Calculated properties

DFT (PBEsol) gives V on Ga's site in beta-Ga2O3 in C2/m (octahedral Ga site, charge +2) an on-site IFC of V (softest axis) of 23.0 eV/Å², a V self-force constant in the principal direction of intermediate stiffness of 25.2 eV/Å² and an on-site IFC of V (stiffest axis) of 32.5 eV/Å².
r2SCAN meta-GGA predicts that V on In's site in zinc-blende InAs in F-43m (neutral, 2 unpaired electrons) (remark: the host's gap nearly or wholly closes in this functional) has a direction-independent on-site spring constant k of vanadium of 10.1 eV/Å².